Calculated properties

optB88-vdW//rev-vdW-DF2 run on the reaction C2H2* → 2 CH* on Ir(111) precovered with 16.5 Si per nm², 1.03 nm² cell (remark: the same calculation in rev-vdW-DF2 missed its lab check on clean surfaces' barriers; the layer has a lower arrangement that the search missed; the surface itself rearranges; the layer is metastable; the clean surface's value is doubtful) finished: energy of the transition state less that on the clean surface, both relative to the gas = 0.81 eV
transition-state theory on rev-vdW-DF2//r2SCAN+rVV10 run on clean Ru(0001), reaction Ru(EtCp)2 → C14H17Ru* + H* (by C-H scission; Ru(EtCp)2 = bis(ethylcyclopentadienyl)ruthenium) at a full inhibitor layer of CF3COOH (bound by CF3COOH → C2O2F3* + ½ H2; 6.3 per nm²), 1.57 nm² supercell, gas pressure 10 Pa (remark: not checked against measurements; from a constrained structure, not a true saddle; the final products' energy is unknown; the inhibitors move aside, over an unknown barrier; with estimated vibrations) finished: log10 of the net rate per site in s⁻¹, ignoring competing reactions (150 °C) = -47.2, log10 of the net rate per site in s⁻¹, ignoring competing reactions (250 °C) = -38.5, log10 of the net rate per site in s⁻¹, ignoring competing reactions (350 °C) = -32.5
r2SCAN+rVV10 + harmonic transition-state theory on rescaled r2SCAN geometries and vibrations run on hexagonal Hf (hafnium) (P6_3/mmc), O interstitial migration, along the fastest diffusion direction, nearly isotropic (remark: the same calculation in r2SCAN missed its lab check on diffusivities) finished: log10 of the diffusivity in m²/s (100 °C) = -37.4, log10 of the diffusivity in m²/s (400 °C) = -23.5, log10 of the diffusivity in m²/s (800 °C) = -17.0, activation energy of diffusion (Arrhenius slope at 400 °C) = 2.31 eV, log10 of the diffusion prefactor D0 in m²/s (400 °C) = -6.2
optB88-vdW//rev-vdW-DF2 run on cyclo[C(CH2CH3)(SiI3)CHCHCHCH] adsorbate on Ni-terminated Ni2Si(100) in the δ phase (setting with b < a < c) (remark: the same calculation in rev-vdW-DF2 missed its lab check) finished: adsorption energy (negative if bound) = -2.05 eV, formation energy (against CH4(g), SiH4(g), HI(g) and H2(g)) = 2.85 eV
HSE06-D3(BJ)//r2SCAN+rVV10 run on fluorinated wurtzite ZnO (10-10) surface with an F coverage of 11.9 nm⁻², reaction Zn(THF)2* + 2 F* → Zn vacancy + ZnF2(THF)2(g) at a top Zn atom (originally bonded to 4 F and 1 O), A = 1.34 nm² per surface cell (remark: not checked against measurements; the surface is metastable, as it has a lower form) finished: desorption energy of the etch product = 3.02 eV
transition-state theory on r2SCAN+rVV10 run on TiN(100) (clean surface), reaction [C2H3O2]* + Ru(chd)(CO)3 → [C2H3O2]Ru(chd)(CO)2* + CO (Ru(chd)(CO)3 = tricarbonyl(1,3-cyclohexadiene)ruthenium) at a full inhibitor layer of acetic acid (bound by AcOH → C2H3O2* + ½ H2; 5.6 per nm²), less one molecule per cell,, 1.78 nm² supercell, gas pressure 10 Pa (remark: not checked against measurements; from a constrained structure, not a true saddle; its electronic state is in doubt; the final products' energy is unknown; with estimated vibrations) finished: log10 of the net rate per site in s⁻¹, ignoring competing reactions (150 °C) = -29.0, log10 of the net rate per site in s⁻¹, ignoring competing reactions (250 °C) = -23.9, log10 of the net rate per site in s⁻¹, ignoring competing reactions (350 °C) = -20.5
hybrid DFT (HSE06) run on polar orthorhombic (Pca21) ZrO2 with Sr on 3.12% of the cation sites and compensating vacancies on 1.56% of the O sites, stress-free, one quasi-random Zr31SrO63 cell (remark: not checked against measurements) finished: theoretical band gap (counting any defect levels) = 5.12 eV
DFT (r2SCAN) run on cubic W (tungsten) (Im-3m), He trapped at a vacancy (remark: not checked against measurements) finished: log10 of the vacancies per host atom needed to trap half of the He (100 °C) = -64.3, log10 of the vacancies per host atom needed to trap half of the He (400 °C) = -35.3, log10 of the vacancies per host atom needed to trap half of the He (800 °C) = -21.8